Formula & Space group & Case & Theory & Remark & Result \\
\hline
Zr(NMe2)4 adsorbed on bare In0.5Ga0.5As(110) & - & coverage 0.51 per nm², intact & r2SCAN+rVV10 & the alloy is an ordered stand-in & sum of the net atomic Bader charges over the adsorbate 0.13 e; E$_{vac}$(after adsorption) − E$_{vac}$(before adsorption) -0.92 eV \\
Mg1 O1 & - & lithium substituting for magnesium adjacent to the oxygen vacancy, defect charge of +1 & r2SCAN & such values missed their lab check, which had only other elements; the frozen core may make Mg's shifts 10 to 20% too large & initial-state Mg 2p core-level binding-energy shift relative to the perfect crystal, averaged over 4 atoms 2.6 Å from the defect center 0.68 eV; Mg 2p XPS binding energy shift from the pristine host (initial-state approximation, one atom 3.5 Å away from the defect center) 0.76 eV; initial-state Mg 2p core-level binding-energy shift relative to the perfect crystal, averaged over 4 atoms 3.7 Å from the defect center 0.23 eV \\
amorphous InZnO_x (In/Zn = 1/2) & - & Zn atom (bonded to 4 O; 3.56 Å from the defect) at an O vacancy (charge +2; the missing O was bonded to 1 In and 3 Zn; nearest metals Zn at 1.9 Å, Zn at 2.3 Å, In at 2.3 Å, Zn at 2.6 Å and Zn at 2.9 Å) & LAK on r2SCAN geometries & such values missed their lab check; a learned potential made the glass & C_Q (e²qQ/h) of ⁶⁷Zn 20.0 MHz \\
stibnite Sb2S3 & Pnma & Mo on Sb's site, on the 4c site with 5 S neighbours at a mean 2.70 Å & DD-RSH-CAM & - & nearest-neighbor Mo-S distance (charge state 0) 2.43 Å; molybdenum displacement from the lattice site in the 0 charge state 0.29 Å; nearest-neighbor Mo-S distance (charge state -2) 2.44 Å; molybdenum displacement from the lattice site in the -2 charge state 0.28 Å \\
HfO$_{2}$/Si(001) stack & - & O atom (bonded to 2 Hf at 1.90 to 2.03 Å with an angle of 127°; 4.1 Å from the defect's centre; 2.4 Å into the amorphous HfO2 from the interface) at an O vacancy (charge +1; spin moment 1 μB; 3.2 Å into the amorphous HfO2 from the interface) in a stack & HSE06 ΔSCF & atoms' shifts narrowly missed their lab check; one small model of the interface; the mean of any spin-split line; not converged with the cell's size & ΔBE (O 1s, same atom, with defect minus without) 0.58 eV \\
amorphous InGaO_x (In/Ga = 1/2) & - & O atom (bonded to 1 In and 2 Ga; 2.69 Å from the defect) (the lower in coupling of 2 such) at an O vacancy holding one H (charge +1; as H on metal; the missing O was bonded to 3 Ga; nearest metals Ga at 1.9 Å, Ga at 2.3 Å, Ga at 2.7 Å, Ga at 2.9 Å and Ga at 2.9 Å) & LAK on r2SCAN geometries & such values missed their lab check; a learned potential made the glass & oxygen-17 quadrupolar coupling C_Q 3.09 MHz \\
amorphous In-Ga-Zn-O (In:Ga:Zn = 2:1:2) & - & Ga atom (bonded to 5 O at 1.91 to 2.00 Å), sample 7, generated by quenching, no defect introduced & r2SCAN with semicore states & such values missed their lab check; a learned potential made the glass & ⁷¹Ga quadrupole coupling constant (C_Q) 18.3 MHz \\
monoclinic Ga$_{2}$O$_{3}$ & - & nitrogen substituting for oxygen adjacent to a gallium self-interstitial, charge +1, spin 1/2, on the O site with 3 Ga at a mean 1.87 Å, about Cs symmetry, nucleus: O with 4 Ga at 1.89 to 2.18 Å, 3.06 Å from the atom with the most spin & DD-PBE0 on HSE06 geometries & this charge is never the stable one & ¹⁷O Fermi contact term -68.2 MHz; anisotropic part b of the ¹⁷O hyperfine interaction (A∥ = a$_{iso}$ + 2b) -8.94 MHz; ¹⁷O nuclear quadrupole coupling e²Qq/h -2.57 MHz; local spin population from Voronoi analysis 0.061 electrons \\
zinc-blende GaP & F-43m & Cd on Ga's site next to a vacancy of P, in its lowest form at each charge & HSE06 & the spin is unsure; it may have changed its form; not checked against measurements & charge transition level ε(-1/-2) relative to the VBM at +2% biaxial strain in the (001) plane, most favorable defect orientation 1.453 eV \\
aqueous conversion of [Ce(C7H4O3)(H2O)6]⁺ (square antiprismatic, doublet, ligand bound by 1 carboxyl O and 1 phenolic O) to [Ce(C7H4O3)(H2O)5]⁺ (capped trigonal prismatic, doublet, ligand bound by 1 carboxyl O and 1 phenolic O) & - & balanced by liquid water; ligand, in any protonation state: salicylate & r2SCAN-D4/SMD//B3LYP-D4 with no outer waters & not checked against measurements; Ce's f orbital was held fixed, which can move it by several kJ/mol & Gibbs energy change under standard-state conditions at 25 °C 0.8 kJ mol⁻¹ \\
protonolysis reaction W(CH$_{3}$)$_{6}$(g) + N$_{2}$H$_{4}$(g) → W(NH$_{2}$NH)(CH$_{3}$)$_{5}$(g) + CH$_{4}$(g) & - & - & ωB97X-D3(BJ) & - & entropy of reaction at 298 K and 1 bar -36.7 J/(mol K); ΣZPE(products) − ΣZPE(reactants) 0.2 kJ mol⁻¹ \\
amorphous In-Ga-Zn oxide (In:Ga:Zn = 3:2:1) & - & In atom (bonded to 5 O at 2.02 to 2.38 Å), defect-free, quenched sample 7 & LAK on r2SCAN geometries & such values missed their lab check, which had only other elements; a learned potential made the glass & ¹¹⁵In quadrupolar coupling constant C_Q 212 MHz \\
gas-phase reaction MoO2(acac)2 + C6H5OH → MoO2(OC6H5)(acac) + Hacac & - & second reactant: a molecular model of a phenolic hydroxyl; surface modeled: an oxidised carbon mask, or a resist; Hacac: acetylacetone (enol), acac: acetylacetonate & ωB97M-V on a saddle from the learned potential OrbMol-v2 & not checked against measurements; DFT didn't confirm this saddle & singlet transition-state energy without ZPE relative to the free reactants -8.7 kJ mol⁻¹ \\
[Mn(H$_{2}$PO$_{4}$)(H$_{2}$O)$_{5}$]2+ (solvent: water) & - & octahedral, quintet, ligand bound by 1 phosphoryl O, protonated at phosphoryl O ×2; ligand, in any protonation state: phosphate & ωB97M-V/SMD//B3LYP-D4 with no outer waters & - & energy of the highest occupied molecular orbital -11.339 eV; lowest unoccupied molecular orbital (LUMO) energy (state may be diffuse) -2.315 eV; continuum solvation energy -974.4 kJ mol⁻¹; dipole moment in the center-of-mass frame 20.14 D \\
bare Ru(0001) & - & band of the symmetric W-F stretch of F bonded to Ru and W (one mode per cell) at the reacting site before the step WF4* → WF3* + F* (earlier: WF6 dissociates at its bond to F, then the fragment gives F to the face), 1.0 nm² cell & rev-vdW-DF2 & such values missed their lab check in r2SCAN+rVV10 & harmonic frequency 535 cm^-1 \\
OH-terminated α-cristobalite SiO$_{2}$(101) bearing 4.9 single Si–OH groups per square nanometer & - & C atom (in C8H13HfO; bonded to H, 2 C and Hf; one of 4 alike) of the adsorbed product of the step O-H* + Hf(MeCp)2Me(OMe) → O-Hf(MeCp)Me(OMe)* + MeCpH, 0.61 nm⁻² coverage & PBEsol ΔSCF on r2SCAN+rVV10 geometries & not checked against measurements; the product may have lower forms & core-level C 1s binding-energy shift (relative to C bonded to H, 2 C and Hf in gaseous Hf(MeCp)2Me(OMe), a mean over 4 such atoms) 0.24 eV \\